Simulation summary

compound & functional & interface energy [J/m²] \\
\hline
LaNi3 on AlGaN2(000-1) & DFT-r2SCAN & 0.65 \\